Relaxed structures from a DFT study of interstitial Cu at the Al core of the 90° Shockley partial in AlAs (F-43m)

They can include metastable forms and reference structures, such as a clean host or a free molecule. Learned potentials proposed many of the starting structures, and made any amorphous part.

The defect in the dipole's cell (Al288As288Cu, charge +3), relaxed in r2SCAN:
577
Lattice="19.6482 -19.728 0.0167 22.0094 19.728 -0.0284 0 0 16.0645" pbc="T T T"
As 15.681 -13.553 0.01
Al 18.004 -12.726 0.009
As 10.991 -10.275 0.02
As 17.977 -10.263 0.01
As 24.9 -10.245 0.007
Al 13.321 -9.429 0.007
Al 20.299 -9.442 0.008
Al 27.209 -9.445 0.004
As 20.338 -6.98 0.011
As 27.229 -6.994 0.01
Al 15.714 -6.151 0.01
Al 22.659 -6.154 0.008
Al 29.538 -6.205 0.027
As 36.279 -3.789 -0.007
As 15.84 -3.688 0.013
As 22.788 -3.691 0.007
As 29.604 -3.74 0.021
Al 18.208 -2.867 0.014
Al 25.113 -2.859 -0.002
As 3.436 -0.426 0.031
As 18.546 -0.42 0.029
Al 20.883 0.43 0.002
As 35.478 2.835 0.008
As 21.191 2.878 0.004
Al 23.526 3.716 -0.001
Al 16.711 3.779 0.001
As 30.653 6.113 0.038
As 16.759 6.214 0.009
As 23.634 6.173 0.002
Al 19.061 7.014 0.002
Al 25.965 6.983 0.006
Al 32.99 6.963 0.002
As 12.157 9.446 -0.009
As 25.998 9.448 0
As 19.069 9.462 0.008
Al 14.463 10.235 0.029
Al 21.37 10.286 -0.003
Al 28.325 10.261 0.01
As 21.322 12.746 -0.009
As 28.296 12.731 -0.012
Al 16.723 13.492 -0.002
Al 23.627 13.562 -0.016
Al 18.885 16.835 -0.024
Al 30.636 3.631 0.1
As 14.431 12.677 0.077
Al 31.922 -3.013 0.233
Al 14.075 0.63 0.203
As 32.48 -0.605 0.744
Al 11.727 0.75 1.203
As 34.782 -0.613 1.748
As 12.232 -3.557 1.909
As 28.848 -0.47 1.944
Al 24.366 0.432 1.941
As 10.983 2.997 1.89
Al 6.503 3.773 1.939
As 16.983 -16.838 2.01
Al 19.29 -16.003 2.013
As 19.175 -13.549 2.015
As 26.077 -13.52 1.998
Al 14.477 -12.761 2.02
Al 21.479 -12.722 2.012
As 14.475 -10.277 2.017
As 21.451 -10.267 2.014
As 28.343 -10.272 2.01
Al 30.655 -9.507 2.013
Al 9.828 -9.427 2.031
Al 16.811 -9.447 2.02
Al 23.756 -9.439 2.015
As 30.643 -7.079 2.02
As 16.854 -6.974 2.028
As 23.788 -6.985 2.014
As 9.84 -6.929 2.014
Al 19.194 -6.158 2.022
Al 26.097 -6.177 2.013
Al 12.182 -6.071 1.974
As 5.012 -3.694 2.012
As 19.326 -3.694 2.029
As 26.194 -3.717 2.006
Al 35.15 -3.044 2.018
Al 7.354 -2.936 2.02
Al 21.669 -2.857 2.012
Al 28.501 -2.927 2.02
Al 14.686 -2.843 2.005
As 6.996 -0.454 2.003
As 22.008 -0.407 1.999
Al 39.326 0.439 1.966
Al 4.533 0.49 2.011
As 4.236 2.916 1.992
As 17.756 2.878 2.017
As 24.691 2.879 1.996
Al 34.199 3.585 2.019
Al 20.072 3.712 2.015
Al 27.061 3.68 2.004
Al 13.263 3.865 1.957
As 27.139 6.148 2.01
As 34.151 6.081 2.002
As 20.175 6.168 2.013
As 13.302 6.279 2.002
Al 8.722 7.023 1.971
Al 15.622 7.017 2.015
Al 22.488 7 2.01
Al 29.486 6.951 2.05
As 29.513 9.439 2.02
As 15.617 9.452 2.034
As 22.519 9.462 2.008
Al 17.916 10.267 2.017
Al 24.836 10.279 2.006
As 17.871 12.718 2.017
As 24.801 12.747 1.997
Al 20.16 13.554 2.002
Al 27.122 13.558 1.997
As 20.041 16.013 1.986
Al 22.326 16.852 1.979
As 22.006 19.31 1.979
Al 32.935 -6.298 2.127
As 15.18 -0.425 2.103
Al 17.5 0.426 2.065
Cu 9.452 0.03 2.195
As 31.767 2.784 2.155
As 32.891 -3.864 2.269
Al 31.079 0.415 2.479
As 11.355 -0.342 3.737
As 38.123 -0.418 3.914
Al 27.699 0.419 3.9
Al 35.739 0.422 3.883
Al 9.925 3.788 3.941
As 20.454 -16.844 4.018
Al 22.738 -15.996 4.029
As 15.679 -13.561 4.022
As 22.631 -13.55 4.022
Al 18.003 -12.733 4.021
Al 24.925 -12.725 4.015
As 10.991 -10.284 4.034
As 17.98 -10.272 4.023
As 24.888 -10.282 4.019
Al 27.189 -9.482 4.016
Al 13.314 -9.412 4.017
Al 20.3 -9.449 4.022
As 20.342 -6.989 4.023
As 27.186 -7.047 4.021
As 13.336 -6.914 4.002
Al 29.5 -6.33 4.028
Al 22.659 -6.158 4.02
Al 8.665 -6.096 4.029
Al 15.697 -6.129 4.034
As 29.49 -3.913 4.011
As 36.286 -3.766 4.048
As 15.793 -3.655 4.049
As 22.785 -3.7 4.017
As 8.669 -3.579 4.024
Al 3.798 -2.888 4.019
Al 18.183 -2.855 4.033
Al 25.104 -2.874 4.011
Al 11.089 -2.827 3.966
As 3.487 -0.423 4.008
As 25.395 -0.419 3.981
Al 1.136 0.434 3.992
Al 20.901 0.428 4.033
Al 13.973 0.49 4.005
Al 7.767 0.631 4.043
As 28.212 2.84 4.034
As 14.294 2.924 3.971
As 21.201 2.878 4.018
As 35.457 2.863 4.007
As 7.618 3.02 3.998
Al 16.633 3.714 4.012
Al 23.537 3.712 4.007
Al 37.797 3.706 3.984
As 9.872 6.22 3.98
As 16.719 6.165 4.025
As 23.644 6.174 4.013
Al 12.167 7.042 4.014
Al 19.032 6.984 4.019
Al 25.975 6.992 4.015
Al 32.99 6.951 4.018
As 19.056 9.439 4.021
As 12.15 9.469 4.022
As 26.014 9.465 4.012
Al 21.359 10.274 4.016
Al 28.344 10.29 4.021
As 21.318 12.735 4.009
As 28.34 12.78 4.005
Al 16.724 13.507 4.034
Al 23.623 13.557 4.004
As 23.504 16.02 3.989
Al 18.883 16.856 3.984
As 18.54 -0.407 4.093
As 30.648 6.106 4.082
Al 14.47 10.222 4.051
As 14.449 12.654 4.094
Al 30.622 3.625 4.151
Al 31.7 -3.038 4.272
As 31.184 -0.621 4.805
As 28.873 -0.616 5.781
As 34.808 -0.477 5.922
Al 39.308 0.43 5.928
Al 10.97 0.645 5.927
As 16.966 -16.846 6.02
Al 19.282 -16.015 6.025
As 19.167 -13.558 6.03
As 26.077 -13.513 6.031
Al 14.512 -12.722 6.031
Al 21.475 -12.73 6.033
As 21.443 -10.275 6.032
As 28.345 -10.266 6.023
As 14.491 -10.25 6.022
Al 9.827 -9.432 6.044
Al 16.825 -9.438 6.029
Al 23.749 -9.45 6.025
As 16.867 -6.974 6.027
As 23.774 -6.999 6.03
As 9.836 -6.935 6.041
Al 19.203 -6.158 6.029
Al 26.083 -6.207 6.03
Al 12.179 -6.089 6.026
As 26.155 -3.757 6.027
As 5.015 -3.699 6.024
As 19.335 -3.699 6.027
As 12.224 -3.581 6.026
Al 28.465 -3.035 6.009
Al 7.34 -2.884 6.019
Al 21.676 -2.862 6.026
Al 35.126 -2.939 6.037
As 6.935 -0.417 6.038
As 22.021 -0.414 6.029
Al 4.567 0.442 6.016
Al 24.346 0.443 6.006
As 4.243 2.887 6.011
As 17.728 2.88 6.025
As 24.675 2.889 6.022
As 11.006 3.028 6.005
Al 20.06 3.704 6.019
Al 27.031 3.703 6.02
Al 34.277 3.697 6.05
Al 6.496 3.781 6.05
Al 13.328 3.806 6.024
As 13.301 6.233 6.018
As 20.17 6.164 6.026
As 27.13 6.165 6.029
As 34.198 6.161 6.025
Al 8.724 7.025 5.995
Al 15.617 7.004 6.041
Al 22.487 6.993 6.02
As 22.519 9.456 6.022
As 29.507 9.453 6.037
Al 17.918 10.253 6.031
Al 24.837 10.275 6.02
As 17.881 12.701 6.029
As 24.803 12.743 6.012
Al 20.163 13.56 6.015
Al 27.122 13.558 6.013
As 20.045 16.024 5.995
Al 22.332 16.86 5.996
As 22.023 19.32 5.961
Al 30.652 -9.485 6.051
As 30.642 -7.052 6.057
Al 32.945 -6.289 6.114
Al 14.636 -2.799 6.061
Al 17.321 0.444 6.06
Al 29.473 6.973 6.066
As 15.616 9.442 6.058
As 32.909 -3.852 6.199
As 14.854 -0.326 6.152
As 31.946 2.837 6.174
Al 32.594 0.459 6.488
As 10.212 -0.467 7.906
Al 27.937 0.424 7.916
Al 35.965 0.403 7.881
As 20.449 -16.848 8.029
Al 22.738 -16.01 8.04
As 15.681 -13.552 8.041
As 22.639 -13.554 8.034
Al 18.005 -12.726 8.041
Al 24.922 -12.689 8.032
As 17.977 -10.263 8.041
As 24.901 -10.245 8.033
Al 13.323 -9.434 8.034
Al 20.299 -9.442 8.04
Al 27.209 -9.444 8.031
As 13.362 -6.953 8.015
As 20.339 -6.98 8.042
As 27.229 -6.993 8.039
Al 22.659 -6.154 8.038
Al 15.713 -6.144 8.031
As 36.28 -3.788 8.024
As 15.836 -3.677 8.022
As 22.789 -3.691 8.037
Al 3.82 -2.869 8.043
Al 10.862 -2.877 7.985
Al 18.204 -2.862 8.032
Al 25.113 -2.859 8.028
As 3.514 -0.408 8.047
As 18.534 -0.415 8.009
As 25.551 -0.414 7.955
As 38.272 -0.429 7.964
Al 1.14 0.429 8.011
Al 20.875 0.432 8.007
As 35.479 2.835 8.039
As 7.642 2.918 8.025
As 21.189 2.88 8.028
As 28.242 2.862 8.006
As 14.418 3.035 8.045
Al 23.524 3.717 8.026
Al 37.802 3.714 8.013
Al 9.886 3.826 8.043
Al 16.708 3.782 8.049
As 9.864 6.249 8.005
As 16.761 6.217 8.049
As 23.634 6.175 8.033
Al 12.173 7.021 8.035
Al 19.063 7.017 8.039
Al 25.965 6.986 8.038
Al 32.989 6.963 8.037
As 12.16 9.449 8.031
As 19.072 9.466 8.042
As 25.998 9.451 8.033
Al 21.373 10.291 8.031
Al 28.325 10.265 8.045
As 28.297 12.737 8.028
As 21.328 12.751 8.025
Al 16.725 13.493 8.031
Al 23.635 13.57 8.021
As 23.521 16.034 8.005
Al 18.887 16.836 8.007
As 10.991 -10.274 8.057
Al 8.608 -6.159 8.052
Al 29.538 -6.205 8.059
As 8.524 -3.691 8.053
As 29.604 -3.74 8.054
Al 7.942 0.474 8.092
Al 30.636 3.632 8.132
As 30.652 6.113 8.072
Al 14.466 10.237 8.068
As 14.433 12.679 8.111
Al 31.921 -3.013 8.265
Al 13.969 0.648 8.318
As 32.479 -0.605 8.777
Al 11.68 0.64 9.529
As 34.782 -0.611 9.778
As 12.272 -3.596 9.929
As 16.985 -16.837 10.037
Al 19.293 -16.005 10.039
As 19.176 -13.55 10.043
As 26.068 -13.507 10.026
Al 21.483 -12.725 10.042
As 14.476 -10.275 10.048
As 21.451 -10.268 10.044
As 28.338 -10.255 10.039
Al 16.811 -9.442 10.049
Al 23.756 -9.438 10.043
As 23.787 -6.984 10.045
Al 19.192 -6.153 10.049
Al 26.096 -6.175 10.042
Al 12.194 -6.088 10.002
As 26.192 -3.715 10.037
Al 35.151 -3.042 10.05
Al 21.666 -2.854 10.039
Al 14.711 -2.822 10.028
As 28.845 -0.469 9.977
As 22.003 -0.404 10.012
Al 24.362 0.433 9.965
Al 39.335 0.44 9.983
As 4.229 2.877 10.027
As 17.776 2.879 10.049
As 24.691 2.88 10.025
As 10.985 2.961 10.008
Al 20.082 3.716 10.046
Al 27.06 3.681 10.035
Al 6.475 3.784 10.012
Al 13.253 3.834 10.03
As 27.14 6.15 10.041
As 34.152 6.081 10.034
As 20.183 6.172 10.046
Al 8.71 7.043 10.01
Al 22.494 7.005 10.043
As 22.524 9.466 10.041
Al 24.84 10.287 10.04
As 17.872 12.718 10.049
As 24.81 12.754 10.032
Al 20.161 13.555 10.034
Al 27.129 13.581 10.038
As 20.043 16.015 10.016
Al 22.327 16.854 10.009
As 22.017 19.312 9.981
Al 14.478 -12.76 10.051
Al 30.654 -9.502 10.051
Al 9.827 -9.418 10.067
As 30.643 -7.074 10.053
As 16.852 -6.969 10.052
As 9.843 -6.92 10.056
As 5.033 -3.677 10.057
As 19.322 -3.688 10.051
Al 28.499 -2.926 10.052
Al 7.352 -2.811 10.087
As 15.267 -0.421 10.098
Al 4.641 0.437 10.072
Al 17.547 0.423 10.068
Al 34.2 3.585 10.051
As 13.307 6.258 10.053
Al 15.62 7.012 10.057
Al 29.486 6.954 10.082
As 15.619 9.449 10.07
As 29.514 9.442 10.053
Al 17.917 10.267 10.051
Al 32.935 -6.295 10.16
As 7.023 -0.351 10.181
As 31.767 2.784 10.187
As 32.891 -3.861 10.302
Al 31.077 0.416 10.512
As 11.824 -0.402 11.794
As 38.13 -0.416 11.937
Al 27.693 0.419 11.932
Al 35.744 0.422 11.912
As 20.44 -16.845 12.048
Al 22.73 -16.007 12.048
Al 24.918 -12.719 12.046
Al 27.183 -9.473 12.047
As 13.341 -6.917 12.04
As 29.489 -3.91 12.043
As 22.779 -3.696 12.048
Al 3.783 -2.879 12.047
Al 25.099 -2.873 12.042
Al 11.19 -2.778 11.981
As 3.434 -0.425 12.017
As 25.386 -0.417 12.012
Al 1.114 0.432 12.01
As 14.34 2.877 12.008
As 21.213 2.88 12.049
As 35.459 2.863 12.038
As 7.571 3.025 12.029
Al 16.642 3.706 12.047
Al 23.544 3.715 12.039
Al 37.799 3.707 12.013
Al 9.861 3.829 12.013
As 23.651 6.178 12.045
As 9.862 6.26 12.008
Al 25.981 6.999 12.047
Al 32.991 6.952 12.049
As 26.023 9.472 12.044
Al 21.359 10.273 12.048
As 21.315 12.733 12.041
As 28.359 12.799 12.038
Al 23.619 13.555 12.035
As 23.495 16.015 12.02
Al 18.883 16.858 12.014
As 15.68 -13.559 12.054
As 22.628 -13.556 12.05
Al 18.004 -12.731 12.05
As 10.994 -10.284 12.065
As 17.979 -10.268 12.053
As 24.883 -10.275 12.051
Al 13.317 -9.412 12.052
Al 20.3 -9.445 12.052
As 20.339 -6.984 12.053
As 27.183 -7.039 12.053
Al 29.499 -6.326 12.06
Al 22.657 -6.156 12.052
Al 15.699 -6.127 12.063
Al 8.681 -6.034 12.062
As 36.287 -3.764 12.079
As 15.804 -3.656 12.076
As 8.714 -3.506 12.06
Al 18.191 -2.85 12.063
As 18.578 -0.408 12.111
Al 14.119 0.412 12.083
Al 20.923 0.429 12.061
As 28.211 2.841 12.066
As 30.648 6.107 12.114
As 16.73 6.159 12.059
Al 12.163 7.045 12.051
Al 19.036 6.984 12.052
As 19.057 9.438 12.053
As 12.153 9.473 12.056
Al 14.47 10.225 12.084
Al 28.353 10.307 12.053
As 14.45 12.657 12.126
Al 16.725 13.508 12.065
Al 30.622 3.625 12.183
Al 31.7 -3.036 12.304
Al 8.033 0.628 12.27
As 31.182 -0.619 12.838
Al 10.346 0.659 13.402
As 28.87 -0.614 13.813
As 5 -3.716 14.046
Al 28.463 -3.034 14.041
Al 7.308 -2.847 14.033
As 34.812 -0.475 13.954
As 6.714 -0.442 14.043
Al 24.344 0.444 14.044
Al 39.299 0.428 13.961
As 4.212 2.887 14.044
As 10.994 2.958 13.987
Al 6.467 3.788 14.038
Al 13.286 3.755 14.012
As 13.298 6.197 14.04
Al 8.708 7.044 14.015
As 24.797 12.735 14.041
Al 20.159 13.557 14.046
Al 27.114 13.551 14.037
As 20.037 16.02 14.027
Al 22.322 16.857 14.023
As 22.008 19.318 13.989
As 16.96 -16.846 14.053
Al 19.275 -16.013 14.055
As 19.165 -13.556 14.062
As 26.062 -13.503 14.067
Al 14.513 -12.72 14.064
Al 21.473 -12.729 14.058
As 21.442 -10.273 14.063
As 28.337 -10.251 14.056
As 14.492 -10.247 14.059
Al 30.648 -9.48 14.078
Al 9.829 -9.425 14.071
Al 16.825 -9.436 14.062
Al 23.748 -9.449 14.06
As 16.865 -6.971 14.062
As 23.772 -6.997 14.063
As 30.641 -7.048 14.088
As 9.844 -6.928 14.061
Al 32.945 -6.287 14.145
Al 19.202 -6.155 14.064
Al 26.082 -6.206 14.065
Al 12.187 -6.078 14.064
As 26.153 -3.756 14.06
As 19.333 -3.695 14.064
As 12.249 -3.578 14.07
Al 21.675 -2.859 14.061
Al 35.128 -2.938 14.069
Al 14.669 -2.809 14.103
As 22.017 -0.411 14.073
Al 4.451 0.431 14.052
Al 17.41 0.43 14.109
As 17.754 2.875 14.058
As 24.676 2.89 14.056
Al 20.074 3.705 14.053
Al 27.031 3.704 14.053
Al 34.279 3.697 14.081
As 20.177 6.164 14.058
As 27.131 6.167 14.062
As 34.2 6.16 14.056
Al 15.605 6.991 14.064
Al 22.491 6.993 14.052
Al 29.474 6.975 14.097
As 15.612 9.432 14.088
As 22.519 9.454 14.054
As 29.51 9.456 14.067
Al 17.914 10.248 14.061
Al 24.835 10.271 14.051
As 17.877 12.696 14.061
As 32.91 -3.849 14.231
As 15.028 -0.363 14.205
As 31.947 2.837 14.205
Al 32.597 0.459 14.519
As 10.184 -0.43 15.769
Al 27.937 0.424 15.95
Al 35.965 0.402 15.917
Al 7.877 0.454 15.939
As 8.527 -3.705 16.044
Al 10.848 -2.839 15.992
As 25.551 -0.413 15.991
As 38.273 -0.429 16.003
As 7.627 2.903 16.014
As 28.243 2.862 16.039
Al 37.8 3.714 16.048
Al 9.87 3.826 15.956
As 9.854 6.249 16.017
Al 12.165 7.017 16.036
As 23.506 16.025 16.034
As 20.436 -16.845 16.067
Al 22.721 -15.996 16.054
As 22.633 -13.545 16.069
Al 24.92 -12.689 16.065
As 13.36 -6.945 16.058
Al 8.611 -6.171 16.067
Al 3.803 -2.883 16.057
Al 1.085 0.429 16.061
As 14.416 3.034 16.052
